crystal	symmetry	system	method	remark	result
BaPdAgIn	R3m	-	TPSS	-	density of electronic states g(E) within roughly 0.2 eV on either side of the Fermi level 0.577 states/eV per atom; average Fermi velocity 5.612 10⁵ m/s
TiPt5P	P4/mmm	+0.75% shear strain between [110] and [001]	hybrid DFT (HSE06)	-	density of electronic states g(E) within roughly 0.2 eV on either side of the Fermi level 0.406 states/eV per atom; total energy per atom referenced to zero strain 0.127 meV/atom; shear component of the stress tensor 0.378 GPa
alpha-Sn	Fd-3m	+1% biaxial strain in the (111) plane	DFT (LDA)	-	density of electronic states g(E) within roughly 0.2 eV on either side of the Fermi level 0.097 states/eV per atom
V2CuAl	I4/mmm	-	AM05	-	density of electronic states g(E) within roughly 0.2 eV on either side of the Fermi level 0.732 states/eV per atom; average Fermi velocity 3.477 10⁵ m/s
Hf2Zr2CN3	Cmmm	-	hybrid DFT (HSE06)	-	density of electronic states g(E) within roughly 0.2 eV on either side of the Fermi level 0.236 states/eV per atom
MgTi2Pt2	Immm	on the lattice of MgSc2Pt2	revTPSS	-	density of electronic states g(E) within roughly 0.2 eV on either side of the Fermi level 1.026 states/eV per atom; spin polarization around the Fermi energy 21.78 %; maximum site-projected spin moment 0.399 Bohr magnetons
Cr3Ru	Immm	-	DFT (r2SCAN)	-	density of electronic states g(E) within roughly 0.2 eV on either side of the Fermi level 1.049 states/eV per atom; average Fermi velocity 3.478 10⁵ m/s
Zr4CoPd	P4/mmm	-	DFT (r2SCAN)	-	density of electronic states g(E) within roughly 0.2 eV on either side of the Fermi level 0.818 states/eV per atom; spin polarization around the Fermi energy 6.10 %; maximum site-projected spin moment 1.527 Bohr magnetons
NiIn4	Pm-3m	-	DFT (r2SCAN)	-	density of electronic states g(E) within roughly 0.2 eV on either side of the Fermi level 0.508 states/eV per atom; free-carrier plasma energy averaged over all directions 6.611 eV; direction-averaged ρλ 10.66 10⁻¹⁶ Ω m²
BaAuNiAs2	I-4m2	-	DFT (r2SCAN)	-	density of electronic states g(E) within roughly 0.2 eV on either side of the Fermi level 0.639 states/eV per atom
YScAg2	Fm-3m	-	DFT (r2SCAN)	-	density of electronic states g(E) within roughly 0.2 eV on either side of the Fermi level 0.648 states/eV per atom; average Fermi velocity 5.001 10⁵ m/s; free-carrier plasma energy averaged over all directions 4.838 eV; direction-averaged ρλ 12.02 10⁻¹⁶ Ω m²
CaIrCoSi2	I-4m2	-	DFT-PBEsol	-	density of electronic states g(E) within roughly 0.2 eV on either side of the Fermi level 0.342 states/eV per atom; shear modulus (VRH average) 88.51 GPa; Young's modulus E in the Hill approximation 218.9 GPa; elastic stiffness coefficient c11 257.8 GPa; elastic stiffness coefficient c12 101.6 GPa; elastic stiffness coefficient c13 78.98 GPa
TaWMo2N4	Pmm2	-	r2SCAN+D3(BJ)-ATM	-	density of electronic states g(E) within roughly 0.2 eV on either side of the Fermi level 0.462 states/eV per atom
Pb3Si2	R-3m	-	optB88-vdW	-	density of electronic states g(E) within roughly 0.2 eV on either side of the Fermi level 0.187 states/eV per atom
RbNaCdF6	P312	-	DFT (LDA)	doubtful: it relaxed to a cell whose proportions differ from the given one's by over 8%	density of electronic states g(E) within roughly 0.2 eV on either side of the Fermi level 1.186 states/eV per atom; shear modulus (VRH average) 6.31 GPa; Young's modulus E in the Hill approximation 17.67 GPa; elastic stiffness coefficient c11 42.84 GPa; elastic stiffness coefficient c12 36.63 GPa; elastic stiffness coefficient c13 26.15 GPa
Al2RuCu	Fm-3m	-	WC	-	density of electronic states g(E) within roughly 0.2 eV on either side of the Fermi level 0.399 states/eV per atom; average Fermi velocity 6.896 10⁵ m/s
CdPt5Sb	P4/mmm	-	optB86b-vdW	-	density of electronic states g(E) within roughly 0.2 eV on either side of the Fermi level 0.433 states/eV per atom
AgGeSeS2	C2/m	+3% biaxial strain in the (001) plane	optB88-vdW	-	density of electronic states g(E) within roughly 0.2 eV on either side of the Fermi level 0.619 states/eV per atom
Y2ZnNiB2N2	P-4m2	-	hybrid DFT (HSE06)	-	density of electronic states g(E) within roughly 0.2 eV on either side of the Fermi level 0.267 states/eV per atom
Pd2AuCu3	P4/mmm	-	DFT (LDA)	-	density of electronic states g(E) within roughly 0.2 eV on either side of the Fermi level 0.268 states/eV per atom
Mn2CoGa	P4mm	keeping the Mn2CoAl lattice	DFT-PBEsol	doubtful	density of electronic states g(E) within roughly 0.2 eV on either side of the Fermi level 0.467 states/eV per atom; average Fermi velocity 1.938 10⁵ m/s; spin polarization around the Fermi energy 73.61 %; maximum site-projected spin moment 2.230 Bohr magnetons
ordered Sn0.25Si0.25Ge0.5	Pm	-1% uniaxial deformation along [010]	DFT-PBEsol	-	density of electronic states g(E) within roughly 0.2 eV on either side of the Fermi level 0.045 states/eV per atom; total energy per atom referenced to zero strain 0.725 meV/atom; longitudinal stress in uniaxial tension (+) or compression (−) -0.982 GPa
TaWC	Cm	-	r2SCAN+SOC	-	density of electronic states g(E) within roughly 0.2 eV on either side of the Fermi level 0.344 states/eV per atom
AgCuAl	Cc	-	LDA (VWN)	-	density of electronic states g(E) within roughly 0.2 eV on either side of the Fermi level 0.288 states/eV per atom